Computed values

## Ni2Ta [Cmmm, orthorhombic]
SevenNet-0 (machine-learned potential) results
formation energy: -0.3 eV/atom

## HfGeO4 [Cmmm]
LDA results
remark: doubtful: it includes the strain energy of another functional's geometry
formation energy: -2.9 eV/atom

## Hg2Cd3Se4Te [R3m, rhombohedral]
r²SCAN results
formation energy: -0.5 eV/atom

## Pd12Ta [Im-3, cubic]
PET-OMat-S (machine-learned potential) results
formation energy: -0.1 eV/atom